DFT results

Task: estimate the transition-state theory on rev-vdW-DF2//r2SCAN+rVV10 result for the etch step (*Si)2SiF2 + HF(g) → (*Si)SiF3 + *SiH (HF breaking the Si-Si back bond; once the site has reacted with 1 F2) on Si(100)-(2×1), with one F on each dimer atom (1.18 nm² cell) (remark: r2SCAN+rVV10 missed its lab check on barriers).
Answer: base-10 logarithm of the forward rate per unoccupied site in s⁻¹, from the gas at 1 Torr, 25 °C -14.6, base-10 logarithm of the forward rate per unoccupied site in s⁻¹, from the gas at 1 Torr, 250 °C -7.2, base-10 logarithm of the forward rate per unoccupied site in s⁻¹, from the gas at 1 Torr, 600 °C -3.2, log10 of the rate constant (s⁻¹) from the adsorbed state at 25 °C -9.0 and log10 of the rate constant (s⁻¹) from the adsorbed state at 250 °C 0.0

Task: estimate the transition-state theory on rev-vdW-DF2//r2SCAN+rVV10 result for the reaction O-SiHMe(OEt)* + H2O → O-SiHMe(OH)* + EtOH (co-reactant's ligand exchange; following O-H* + SiHMe(OEt)2 → O-SiHMe(OEt)* + EtOH; the grafted Si is bonded to one O of the surface) on amorphous SiO₂ with a surface OH concentration of 4.1 per nm² (1.45 nm² surface cell) (remark: r2SCAN+rVV10 missed its lab check on barriers; one patch of a glass that a learned potential made).
Answer: log10 of the rate in s⁻¹ per unoccupied site for gas-phase reactant at 1 Torr crossing the barrier at 100 °C -5.3, log10 of the rate in s⁻¹ per unoccupied site for gas-phase reactant at 1 Torr crossing the barrier at 200 °C -4.0, log10 of the rate in s⁻¹ per unoccupied site for gas-phase reactant at 1 Torr crossing the barrier at 300 °C -3.1, log10 of the rate in s⁻¹ per unoccupied site for gas-phase reactant at 1 Torr crossing the barrier at 400 °C -2.5, log10 of the rate constant in s⁻¹ from the adsorbed state at 100 °C -0.5 and log10 of the rate constant in s⁻¹ from the adsorbed state at 200 °C 2.0